Calculated properties

## HfNb2Sn (No. 11), (100)-oriented surface, 8.5 Å thick layer
hybrid DFT (HSE06) results
average DOS within approximately ±0.2 eV of the Fermi level: 0.663 states/eV per atom

## Sc4PdNi2Zn (No. 166), (10-10)-oriented surface, 5.2 Å thick layer
DFT-PBEsol results
γ_surf: 1.55 J/m^2

## Ga7AlAs8 (Cm), neutral As-on-Ga antisite (site 3 of 7), 48-atom cell, from the pure elements
WC results
remark: doubtful: it includes the strain energy of another functional's geometry
defect formation energy: 2.12 eV

## Mg4CdBeS3Te3 (Cm)
AK13 results
calculated electronic band gap: 3.31 eV

## diamond cubic Si (Fd-3m), (311) surface, 16.4 Å film, hydrogen-capped
LAK results
calculated direct gap Eg,dir: 1.761 eV
expt.: bulk Si (diamond, Fd-3m): smallest direct gap = 3.4 eV (approximate)

## TaW4S9Te (R3m), neutral Te-on-W antisite (site 1 of 4), 45-atom cell, from the pure elements
DFT (r2SCAN) results
remark: doubtful: it includes the strain energy of another functional's geometry
defect formation energy: 6.12 eV

## Mo3S3Br (R-3), neutral Br-on-Mo antisite, 28-atom cell
DFT (r2SCAN) results
average DOS within approximately ±0.4 eV of the Fermi level: 0.419 states/eV per atom

## stannite Cu2HgSnSe4 (No. 121), Cl at the Se position, 1 in every 16 substituted
hybrid DFT (HSE06) results
calculated largest gap near EF: 0.206 eV
calculated E_LUMO − E_HOMO: 0.206 eV
net spin magnetisation per cell: 1 μ_B
maximum site-projected spin moment: 0.201 μ_B
expt.: undoped Cu2HgSnSe4 (tetragonal, I-42m): band gap = 0.17 eV

## BiSb5Te8 (No. 71)
MACE-MPA-0 (machine-learned potential) results
bulk modulus: 31 GPa

## Ga2SiO5 (No. 63)
DFT (r2SCAN) results
formation energy: -2.31 eV per atom

## Ce2O2S (No. 164), (11-20)-oriented surface, 7.8 Å thick layer
PBEsol+SOC results
average DOS within approximately ±0.2 eV of the Fermi level: 2.386 states/eV per atom
maximum site-projected spin moment: 0.826 μ_B
largest orbital moment magnitude on any atom: 0.775 μ_B

## SnGeSeTe (R3m), (11-20) surface, 6.3 Å film
LAK results
remark: doubtful: it includes the strain energy of another functional's geometry
γ_surf: 0.31 J/m^2

## GdNi4Ge (No. 65)
hybrid DFT (HSE06) results
volume: 14.0 Å³ per atom

## TiMo (No. 59), (100)-oriented surface, 6.6 Å thick layer
PET-OMat-S (machine-learned potential) results
γ_surf: 2.07 J/m^2

## ZnTa2N4 (No. 141), Li at the Zn position, 1 in every 4 substituted
r2SCAN+D3(BJ)-ATM results
substitution energy: 0.59 eV

## Ta3W5 (P4/mmm)
DFT (r2SCAN) results
volume: 16.6 Å³ per atom

## Pd4Cu3In2 (C2/m), (010) surface, 6.0 Å film
DFT (r2SCAN) results
γ_surf: 1.38 J/m^2

## L21 TiRu2Si, (110)-oriented surface, 6.3 Å thick layer
r2SCAN+SOC results
workfunction: 4.41 eV

## RbCrSe2 (No. 164)
DFT (r2SCAN) results
lattice parameter along the a axis: 3.844 Å
unit-cell parameter c: 7.813 Å
volumetric mass density: 4.906 g cm⁻³
avg. NN distance rNN: 2.792 Å
separation of the closest pair of atoms: 2.590 Å

## HfCo6Si6 (No. 191), Fe at the Co position, doped with 5.56% iron
HSEsol results
remark: doubtful: the cells may differ in a second way, such as a distortion that only some of them made, so their differences needn't come from the stated change
average DOS within approximately ±0.4 eV of the Fermi level: 0.269 states/eV per atom

## RhSn4 (No. 142), (110)-oriented surface, 4.4 Å thick layer
DFT (r2SCAN) results
workfunction: 4.45 eV

## CoPd2Ge5Sb3 (No. 1)
PET-OMat-S (machine-learned potential) results
volume: 20.6 Å³ per atom

## Sr2TiRuO6 (No. 225), neutral Ru vacancy defect, 40-atom supercell
DFT (r2SCAN) results
mean outward NN displacement Δr around the defect: 0.113 Å
largest host-atom relaxation distance: 0.280 Å

## Hf3SnO8 (No. 3), P at the O position (site 1 of 4), 1 in every 16 substituted
hybrid DFT (HSE06) results
calculated largest gap near EF: 1.374 eV
calculated E_LUMO − E_HOMO: 0.965 eV
net spin magnetisation per cell: 1 μ_B
maximum site-projected spin moment: 0.211 μ_B

## Zr2GaSb3 (No. 115), neutral Zr antisite on the Sb site (9-fold site), 24-atom supercell
optB88-vdW results
average DOS within approximately ±0.4 eV of the Fermi level: 0.562 states/eV per atom

## LiNaPb2Br6 (No. 146)
DFT-PBEsol results
volume: 30.7 Å³ per atom

## MoMnFeAl (No. 216)
hybrid DFT (HSE06) results
average DOS within approximately ±0.2 eV of the Fermi level: 0.057 states/eV per atom

## Zr2NbBi (No. 123), (110)-oriented surface, 10.4 Å thick layer
hybrid DFT (HSE06) results
remark: doubtful: it includes the strain energy of another functional's geometry
γ_surf: 1.38 J/m^2

## ScCu6Si2 (No. 123)
r2SCAN+SOC results
average DOS within approximately ±0.4 eV of the Fermi level: 0.332 states/eV per atom

## YZnGa3, film, in (100) orientation,, around 8 Å in thickness
hybrid DFT (HSE06) results
remark: doubtful
average DOS within approximately ±0.2 eV of the Fermi level: 0.237 states/eV per atom

## ScPd6Sn2 (No. 189), (10-10)-oriented surface, 6.5 Å thick layer
SCAN+rVV10 results
remark: doubtful
average DOS within approximately ±0.2 eV of the Fermi level: 0.351 states/eV per atom

## HfPtSi (No. 62), Mn at the Si position, 1 in every 8 substituted
hybrid DFT (HSE06) results
remark: doubtful: the moment doesn't fit the electron count, so bands are partly filled on this k-mesh
calculated E_LUMO − E_HOMO: 0.000 eV
net spin magnetisation per cell: 3.5 μ_B
maximum site-projected spin moment: 3.977 μ_B